First-principles data

SnSi2 (Cm), Sb substituting for Sn (site 3 of 4), 1 in 12 | GGA-PBEsol | computed E_gap (HOMO-LUMO): 0.000 eV